Computed values

[r²SCAN+rVV10] C12H9ClN2O4 in P-1: volume = 9.9 Å³ per atom
[r²SCAN+rVV10] TmSm2Cs3Se6 in C2/m: volume = 32.4 Å³ per atom